First-principles data

| Crystal | Symmetry | Method | Result |
|---|---|---|---|
| LaNb2Fe9 | R-3m | DFT-r2SCAN | Nb quadrupolar coupling constant CQ (absolute value) 9.03 MHz; highest-frequency Nb NQR line 1.51 MHz |
| NaBaAs | P-62m | r2SCAN+rVV10 | Ba quadrupolar coupling constant CQ (absolute value) 62.9 MHz; highest-frequency Ba NQR line 31.5 MHz |
| Ba3Bi2ScO9 | P-3m1 | DFT-r2SCAN | Sc quadrupolar coupling constant CQ (absolute value) 2.85 MHz; highest-frequency Sc NQR line 0.610 MHz |
| La4Rh12B3As | Im-3m | DFT-r2SCAN | B quadrupolar coupling constant CQ (absolute value) 0.495 MHz; highest-frequency B NQR line 0.248 MHz; principal EFG component Vzz at the As site 0.00 ×10²¹ V/m² |
| ScHfRu2 | P4/mmm | DFT-r2SCAN | Hf quadrupolar coupling constant CQ (absolute value) 231 MHz; highest-frequency Hf NQR line 49.6 MHz; principal EFG component Vzz at the Ru site 0.66 ×10²¹ V/m²; quadrupole asymmetry parameter for ruthenium 0.55; Ru quadrupolar coupling constant CQ (absolute value) 7.33 MHz; highest-frequency Ru NQR line 2.09 MHz |
| ordered Sr0.5Ca0.5Po | R-3m | r2SCAN+rVV10 | Ca quadrupolar coupling constant CQ (absolute value) 0.130 MHz; highest-frequency Ca NQR line 0.028 MHz; principal EFG component Vzz at the Po site -0.25 ×10²¹ V/m²; quadrupole asymmetry parameter for polonium 0.00 |
| EuPdSbO6 | P-31c | DFT-r2SCAN | O quadrupolar coupling constant CQ (absolute value) 7.29 MHz; highest-frequency O NQR line 2.04 MHz |
| HfCrAl5 | P4/mmm | DFT-r2SCAN | Cr quadrupolar coupling constant CQ (absolute value) 1.73 MHz; highest-frequency Cr NQR line 0.867 MHz |
| RbHSeO4 | P212121 | DFT-r2SCAN | H quadrupolar coupling constant CQ (absolute value) 0.158 MHz; highest-frequency H NQR line 0.125 MHz; principal EFG component Vzz at the Se site 10.2 ×10²¹ V/m²; quadrupole asymmetry parameter for selenium 0.35 |
| HgGaAlSe4 | I-4 | r2SCAN+rVV10 | Al quadrupolar coupling constant CQ (absolute value) 2.06 MHz; highest-frequency Al NQR line 0.618 MHz; principal EFG component Vzz at the Se site -15.9 ×10²¹ V/m²; quadrupole asymmetry parameter for selenium 0.51 |
| Hg3Nb2(SO4)F10 | Fdd2 | r2SCAN+rVV10 | S quadrupolar coupling constant CQ (absolute value) 4.16 MHz; highest-frequency S NQR line 2.09 MHz |
| BaSbO(BO3) | Pnma | DFT-r2SCAN | Sb quadrupolar coupling constant CQ (absolute value) 642 MHz; highest-frequency Sb NQR line 188 MHz; principal EFG component Vzz at the B site 2.64 ×10²¹ V/m²; quadrupole asymmetry parameter for boron 0.00; B quadrupolar coupling constant CQ (absolute value) 2.59 MHz; highest-frequency B NQR line 1.29 MHz |
| ZnCo2Cl6 | C2/c | r2SCAN+U+rVV10 | Co quadrupolar coupling constant CQ (absolute value) 42.7 MHz; highest-frequency Co NQR line 9.13 MHz |
| EuMgZn | P-62m | DFT-r2SCAN | Mg quadrupolar coupling constant CQ (absolute value) 1.43 MHz; highest-frequency Mg NQR line 0.396 MHz |
| LaBeH5 | Imm2 | DFT-r2SCAN | Be quadrupolar coupling constant CQ (absolute value) 0.430 MHz; highest-frequency Be NQR line 0.215 MHz |
| Sr2ScS3 | P-3m1 | DFT-r2SCAN | Sc quadrupolar coupling constant CQ (absolute value) 1.41 MHz; highest-frequency Sc NQR line 0.302 MHz |